Simulation summary

[DFT-r2SCAN] Dy2O3 (space group No. 206), Dy-site Ba, site 8a, first coordination shell 6 × O, average site–O distance 2.28 Å: barium Bader net charge at a total defect charge of +1 = 1.53 e, barium Bader net charge at a total defect charge of -1 = 1.51 e